Simulation summary

formula, case, functional, remark, result
CH₃O(ads) → CH₃(ads) + O(ads) on the Mo(111) surface, -, harmonic transition-state theory on optB88-vdW//rev-vdW-DF2, the same calculation in rev-vdW-DF2 missed its lab check on barriers, "log10 of the forward rate constant in s⁻¹ at 200 °C 0.3; log10 of the forward rate constant in s⁻¹ at 300 °C 2.5; log10 of the forward rate constant in s⁻¹ at 400 °C 4.0; log10 of the reverse rate constant in s⁻¹ at 300 °C, per site at unit coverages -6.5"
reaction C₂H₅* + O* → C₂H₄* + OH* on the Rh(211) surface, -, harmonic transition-state theory on r2SCAN+rVV10//rev-vdW-DF2, the same calculation in rev-vdW-DF2 missed its lab check on barriers; the slab's lower magnetic state isn't used, "log10 of the forward rate constant in site⁻¹ s⁻¹ at 200 °C and unit coverages 1.4; log10 of the forward rate constant in site⁻¹ s⁻¹ at 300 °C and unit coverages 3.3; log10 of the forward rate constant in site⁻¹ s⁻¹ at 400 °C and unit coverages 4.7; log10 of the reverse rate constant in s⁻¹ at 300 °C, per site at unit coverages -1.8"
the reaction MoOBr* → MoBr* + O* on Si-terminated Mo3Si(110), -, harmonic transition-state theory on rev-vdW-DF2, this method missed its lab check on barriers, "log10 of the forward rate constant in s⁻¹ at 200 °C 3.9; log10 of the forward rate constant in s⁻¹ at 300 °C 5.5; log10 of the forward rate constant in s⁻¹ at 400 °C 6.6; log10 of the reverse rate constant in s⁻¹ at 300 °C, per site at unit coverages 8.1"
CH₃C(CH₃)N* → CH₃CN* + CH₃* on N/Ti-terminated TiN(100), -, harmonic transition-state theory on rev-vdW-DF2, this method missed its lab check on barriers, "log10 of the forward rate constant in s⁻¹ at 200 °C -2.0; log10 of the forward rate constant in s⁻¹ at 300 °C 0.6; log10 of the forward rate constant in s⁻¹ at 400 °C 2.4; log10 of the reverse rate constant in s⁻¹ at 300 °C, per site at unit coverages 5.3"
dissociation of cyclo[CH(CH₃)CH₂CH₂CH₂CH₂]* into cyclo[C(CH₃)CH₂CH₂CH₂CH₂]* and H* on the Si-terminated PtSi(011) surface (axes b < a < c), -, harmonic transition-state theory on RPBE//rev-vdW-DF2, "further bonds break past the saddle; the reactant is unbound in this method, so this means little", log10 of the forward rate constant in s⁻¹ at 200 °C 3.6; log10 of the forward rate constant in s⁻¹ at 300 °C 5.1; log10 of the forward rate constant in s⁻¹ at 400 °C 6.2
elementary step *Ru(CH₃C(O)CHC(CH₂)O)(acac) → *Ru(acac) + *CH₃C(O)CHC(CH₂)O over Ru(0001), acac: acetylacetonate, harmonic transition-state theory on rev-vdW-DF2, "this method missed its lab check on barriers; the barrier may be too low, as DFT didn't follow the whole path; DFT didn't follow the whole path; an earlier saddle may be higher", "log10 of the forward rate constant in s⁻¹ at 200 °C 0.2; log10 of the forward rate constant in s⁻¹ at 300 °C 2.5; log10 of the forward rate constant in s⁻¹ at 400 °C 4.1; log10 of the reverse rate constant in s⁻¹ at 300 °C, per site at unit coverages 3.5"
CH₂CH₂I(ads) → CH₂CHI(ads) + H(ads) on the Ir(111) surface, -, harmonic transition-state theory on RPBE//rev-vdW-DF2, -, "log10 of the forward rate constant in s⁻¹ at 200 °C 0.7; log10 of the forward rate constant in s⁻¹ at 300 °C 2.9; log10 of the forward rate constant in s⁻¹ at 400 °C 4.5; log10 of the reverse rate constant in s⁻¹ at 300 °C, per site at unit coverages 3.6"
MoO₂(NH₃)Cl* decomposition to MoO₂(NH₃)* + Cl* over Mo/N-terminated β-Mo₂N(001), -, harmonic transition-state theory on optB88-vdW//rev-vdW-DF2, "the same calculation in rev-vdW-DF2 missed its lab check on barriers; the barrier may be too low, as DFT didn't follow the whole path", "log10 of the forward rate constant in s⁻¹ at 200 °C 8.2; log10 of the forward rate constant in s⁻¹ at 300 °C 9.0; log10 of the forward rate constant in s⁻¹ at 400 °C 9.6; log10 of the reverse rate constant in s⁻¹ at 300 °C, per site at unit coverages 5.8"
the reaction iPr-dad* → 2 CH3CH(CH3)NCH* on Al/Ni-terminated NiAl(110), "iPr-dad: 1,4-diisopropyl-1,4-diazabutadiene", harmonic transition-state theory on RPBE//rev-vdW-DF2, -, "log10 of the forward rate constant in s⁻¹ at 200 °C 3.1; log10 of the forward rate constant in s⁻¹ at 300 °C 4.8; log10 of the forward rate constant in s⁻¹ at 400 °C 6.0; log10 of the reverse rate constant in s⁻¹ at 300 °C, per site at unit coverages 4.5; reactive sticking coefficient at 300 °C (log10) -15.2"
CH₃NH(ads) → CH₂NH(ads) + H(ads) on Si-terminated CoSi₂(111), -, harmonic transition-state theory on r2SCAN+rVV10//rev-vdW-DF2, the same calculation in rev-vdW-DF2 missed its lab check on barriers, "log10 of the forward rate constant in s⁻¹ at 200 °C -1.7; log10 of the forward rate constant in s⁻¹ at 300 °C 0.9; log10 of the forward rate constant in s⁻¹ at 400 °C 2.8; log10 of the reverse rate constant in s⁻¹ at 300 °C, per site at unit coverages 3.6"
AlHCl(ads) → AlH(ads) + Cl(ads) on Al-terminated Al₃Ta(110), -, harmonic transition-state theory on rev-vdW-DF2, this method missed its lab check on barriers; no saddle was found on the path, log10 of the forward rate constant in s⁻¹ at 200 °C 8.5; log10 of the forward rate constant in s⁻¹ at 300 °C 9.4; log10 of the forward rate constant in s⁻¹ at 400 °C 10.0
the reaction CH3NH* → CH3* + NH* on N-terminated ε-TaN(10-11), -, harmonic transition-state theory on RPBE//rev-vdW-DF2, -, "log10 of the forward rate constant in s⁻¹ at 200 °C -0.7; log10 of the forward rate constant in s⁻¹ at 300 °C 1.7; log10 of the forward rate constant in s⁻¹ at 400 °C 3.4; log10 of the reverse rate constant in s⁻¹ at 300 °C, per site at unit coverages -8.5"
Al(CH₃)Cl(ads) → Al(CH₃)(ads) + Cl(ads) on the Cu(111) surface, -, harmonic transition-state theory on r2SCAN+rVV10//rev-vdW-DF2, the same calculation in rev-vdW-DF2 missed its lab check on barriers; the saddle has no imaginary mode on a rigid slab, "log10 of the forward rate constant in s⁻¹ at 200 °C 10.3; log10 of the forward rate constant in s⁻¹ at 300 °C 10.7; log10 of the forward rate constant in s⁻¹ at 400 °C 10.9; log10 of the reverse rate constant in s⁻¹ at 300 °C, per site at unit coverages 11.4"
reaction cyclo[C(CH2CH3)CH2CH2CH2CH]* → cyclo[C(CH2CH3)CH2CH2CHCH]* + H* on Ni/Si-terminated NiSi(010) (axes b < a < c), -, harmonic transition-state theory on RPBE//rev-vdW-DF2, -, "log10 of the forward rate constant in s⁻¹ at 200 °C -0.3; log10 of the forward rate constant in s⁻¹ at 300 °C 2.0; log10 of the forward rate constant in s⁻¹ at 400 °C 3.6; log10 of the reverse rate constant in s⁻¹ at 300 °C, per site at unit coverages 5.3; reactive sticking coefficient at 300 °C (log10) -13.7"
reaction BC* → B* + C* on Si-terminated C54-TiSi2(111), -, harmonic transition-state theory on r2SCAN+rVV10//rev-vdW-DF2, the same calculation in rev-vdW-DF2 missed its lab check on barriers; the saddle has no imaginary mode on a rigid slab; the surface itself rearranges, log10 of the forward rate constant in s⁻¹ at 200 °C -3.9; log10 of the forward rate constant in s⁻¹ at 300 °C -0.9; log10 of the forward rate constant in s⁻¹ at 400 °C 1.2
reaction WOF₄* + H* → WOF₃* + HF* on the W(110) surface, -, harmonic transition-state theory on r2SCAN+rVV10//rev-vdW-DF2, "the same calculation in rev-vdW-DF2 missed its lab check on barriers; the saddle is only one stage's, and another may be higher; a lower path, on which other bonds change too, may exist; DFT didn't follow the whole path", "log10 of the forward rate constant in site⁻¹ s⁻¹ at 200 °C and unit coverages -8.9; log10 of the forward rate constant in site⁻¹ s⁻¹ at 300 °C and unit coverages -5.0; log10 of the forward rate constant in site⁻¹ s⁻¹ at 400 °C and unit coverages -2.3; log10 of the reverse rate constant in s⁻¹ at 300 °C, per site at unit coverages 2.7"